Within r2SCAN with spin–orbit coupling, orthorhombic K₂Be(C₂O₄)₂ (Pnma, No. 62) is found to have a valence-band spin splitting of 0.00 meV, a k-linear spin-splitting coefficient of the valence band of 0.00 eV Å, a spin splitting Δ_CB of 0.00 meV and a CB spin-splitting coefficient α of 0.00 eV Å. Within r2SCAN with spin–orbit coupling, orthorhombic Ba₃MgGeN₄ (Pnna, No. 52) is found to have a valence-band spin splitting of 0.00 meV, a k-linear spin-splitting coefficient of the valence band of 0.00 eV Å, a spin splitting Δ_CB of 0.00 meV and a CB spin-splitting coefficient α of 0.00 eV Å. triclinic C₁₆H₁₁AgN₄O₃ (P1̄, No. 2) was studied in r2SCAN with spin–orbit coupling, where its valence-band spin splitting equals 0.00 meV, its k-linear spin-splitting coefficient of the valence band equals 0.00 eV Å, its spin splitting Δ_CB equals 0.00 meV and its CB spin-splitting coefficient α equals 0.00 eV Å. Within r2SCAN with spin–orbit coupling, Tutton's salt (NH₄)₂Mg(SO₄)₂·6H₂O is found to have a valence-band spin splitting of 0.00 meV, a k-linear spin-splitting coefficient of the valence band of 0.00 eV Å, a spin splitting Δ_CB of 0.00 meV and a CB spin-splitting coefficient α of 0.00 eV Å. Zn4V2O9 (P21) was studied in r2SCAN with spin–orbit coupling, where its valence-band spin splitting equals 1 meV and its spin splitting Δ_CB equals 1 meV. monoclinic C₁₂H₁₃Br₂OP (Cc, No. 9) was studied in r2SCAN with spin–orbit coupling, where its valence-band spin splitting equals 29 meV, its k-linear spin-splitting coefficient of the valence band equals 0.16 eV Å and its spin splitting Δ_CB equals 5 meV. Within r2SCAN with spin–orbit coupling, monoclinic C₄H₈CdO₆ (P2₁/c, No. 14) is found to have a valence-band spin splitting of 0.00 meV, a k-linear spin-splitting coefficient of the valence band of 0.00 eV Å, a spin splitting Δ_CB of 0.00 meV and a CB spin-splitting coefficient α of 0.00 eV Å. orthorhombic C₅H₃NO₃S (Pna2₁, No. 33) was studied in r2SCAN with spin–orbit coupling, where its valence-band spin splitting equals 0.00 meV and its spin splitting Δ_CB equals 0.00 meV.